Simulation summary

formula  space group  method  mean atomic volume [A^3/atom]
InN3Sc2  P-3m1, trigonal  MACE-MPA-0 (machine-learned potential)  12.0